vdW-DF-C09 predicts that rhombohedral FeNi (R$\bar{3}$m, no. 166) (remark: doubtful: it includes the strain energy of another functional's geometry) has a relative total energy (C2/m phase taken as zero) of 31.39 meV per atom.
vdW-DF2 predicts that trigonal cobalt(II) bromide (P$\bar{3}$m1, no. 164) has a net spin moment of 1.00 μ_B/atom.
MACE-MPA-0 (machine-learned potential) gives orthorhombic NbNiPt (Imm2, no. 44) a formation energy from the elements of -0.51 eV/atom.
PBE gives orthorhombic Ge$_{3}$MnSc$_{3}$ (Pnma, no. 62) a net spin moment of 0.00 μ_B/atom.
optB86b-vdW gives monoclinic In$_{3}$O$_{6}$Sc (Cm, no. 8) (remark: doubtful: it includes the strain energy of another functional's geometry) a formation energy from the elements of -2.19 eV/atom.
PBEsol predicts that W2MoSe9 (Cmmm) has a formation energy from the elements of 0.18 eV/atom.
PBE gives monoclinic N$_{6}$Nb$_{2}$TiZr$_{3}$ (Pm, no. 6) a calculated band gap E$_{g}$ of 0.00 eV.
PET-OMat-S (machine-learned potential) predicts that Hf3WO8 (Amm2) has an average volume per atom of 11.0 Å³ per atom.
PBEsol gives double perovskite CrFeLa$_{2}$O$_{6}$ (R$\bar{3}$, no. 148) (+3% axial strain along [1$\bar{1}$00] at fixed cross-section) a max. atomic spin moment m$_{s}$ of 3.777 μB, a strain energy per atom of 8.677 meV per atom and a σ$_{uniaxial}$ (tensile > 0) of 8.351 GPa.
PBEsol predicts that Ba2AlNbO6 (Fm-3m) (remark: doubtful) has an electron effective mass of 0.92 m_e.
LDA (VWN) predicts that SnPtS2Se2 (C2/m) has a density of states N(E) averaged over approximately E$_{F}$ ± 0.2 eV of 0.071 states/eV per atom.
MACE-MPA-0+D3(BJ) (machine-learned potential) gives delafossite AgTaN2 (remark: without LO-TO splitting) a highest phonon wavenumber at q = 0 (without LO–TO splitting) of 646 cm⁻¹.
PBE gives In2GaAlSb4 (Pmm2) a formation energy from the elements of -0.13 eV/atom.
PBEsol gives rhombohedral F$_{2}$LuSe$_{2}$Y (R$\bar{3}$m, no. 166) (+0.8% isotropic strain within the (0001) plane) an average volume per atom of 20.4 Å³ per atom.
PBE predicts that orthorhombic CrKLaO$_{4}$ (Cmmm, no. 65) ((001)-layered antiferromagnetic order) has a net spin moment of 0.08 μ_B/atom.
PBEsol gives spinel magnesium thioaluminate (+1% isotropic strain within the (001) plane) a density of 2.598 g/cm³, an avg. NN distance r$_{NN}$ of 2.416 angstrom, a shortest Al nearest-neighbour distance of 2.415 angstrom, a first-shell Al bond distance (max.) of 2.437 angstrom and an ε$_{⊥}$ (normal to the (001) plane) of -1.352 %.
r2SCAN predicts that TiMo2ReS8 (P3m1) (+3% biaxial strain in the (0001) plane) has a net spin moment of 0.06 μ_B/atom.
PBEsol gives Zr2GeSiO8 (R3m) (at 3 GPa) a calculated lowest direct band-gap energy E$_{dir}$ of 4.751 eV.
PBEsol gives trigonal C$_{6}$Si$_{5}$V (P3m1, no. 156) (ISPIN = 1) a calculated band gap E$_{g}$ of 0.00 eV.
MACE-MPA-0 (machine-learned potential) predicts that HfZrTiSe6 (P3m1) has a Voigt–Reuss–Hill shear modulus of 39.56 GPa, a polycrystalline Young's modulus (Hill) of 102.7 GPa, an elastic tensor component C$_{11}$ of 213.0 GPa, an elastic tensor component C$_{12}$ of 54.35 GPa, an elastic tensor component C$_{13}$ of 34.28 GPa and an elastic tensor component C$_{33}$ of 124.5 GPa.
PBE predicts that an ultrathin sheet of HfS$_{4}$Zr (+2% equibiaxial in-plane strain) has an electron affinity of 5.19 eV.
PBEsol predicts that orthorhombic Si$_{7}$Sn$_{9}$ (Cmm2, no. 35) ((001) biaxial strain, ε$_{∥}$ = +1.6%, ε$_{⊥}$ = 0) has an avg. NN distance r$_{NN}$ of 2.588 angstrom, a shortest Sn nearest-neighbour distance of 2.609 angstrom and a first-shell Sn bond distance (max.) of 2.802 angstrom.
PBEsol predicts that cubic GaLa$_{2}$O$_{6}$Sc (Fm$\bar{3}$m, no. 225) (remark: doubtful) has a direction-averaged hole mass m$_{h}$ (harmonic mean) of 0.948 m_e.
PBE gives Ni3S2 (R32) (-3% biaxial strain in the (0001) plane) a lowest zone-center optical phonon frequency (negative if imaginary) of 201.9 cm⁻¹.
HSE06@PBE predicts that trigonal AsIn$_{6}$P$_{5}$ (P3m1, no. 156) has a calculated band gap E$_{g}$ of 1.01 eV.
PBE gives CeLaTa2Se2 (P4mm) (on the lattice of CeLaTa2Te2) (remark: doubtful) a density of states N(E) averaged over approximately E$_{F}$ ± 0.2 eV of 1.435 states/eV per atom and a spin polarization near E$_{F}$ of 10.80 %.
RPBE predicts that CuMgSe2 (R3m) (-2% uniaxial strain along [0001]) has an average volume per atom of 25.5 Å³ per atom.
PBE predicts that Na3NbO8 (I-42m) has an average volume per atom of 13.0 Å³ per atom.
SevenNet-l3i5 (machine-learned potential) gives orthorhombic AuCoFe (Pmm2, no. 25) a lowest zone-center optical phonon frequency (negative if imaginary) of -115.4 cm⁻¹.
PET-OMAD-S (machine-learned potential) predicts that FeSeS (Pmn21) (-2.4% biaxial strain in the (100) plane) has a strain energy per atom of 17.22 meV per atom and an average in-plane stress (tensile positive) of -8.457 GPa.
PBEsol predicts that monoclinic rubidium tetrabromoaurate (P2$_{1}$/c, no. 14) (remark: without LO-TO splitting) has a highest phonon wavenumber at q = 0 (without LO–TO splitting) of 248 cm⁻¹.
RPBE gives Sn2HfS6 (P-3m1) (remark: doubtful) a direction-averaged hole mass m$_{h}$ (harmonic mean) of 0.866 m_e.